{"formula": "polar o-phase (Pca21) HfO₂ (001) film with 6 layers of metal ions and vacuum on both sides", "case": "polarization along c, 1×2 surface cell, positive and negative polar surfaces bearing 2 OH⁻ and 2 H⁺ respectively, In-doped (2 on Hf sites, with 1 O vacancy, per 52 Å² cell), dopants in the surface cation layer on the positive side", "xc": "one-shot HSE06 on r2SCAN+rVV10 orbitals and geometries", "remark": "the same calculation in r2SCAN+rVV10 missed its lab check; includes a lasting rearrangement of the host", "segregation energy from the film's middle (negative if favorable) [eV per In]": -0.116}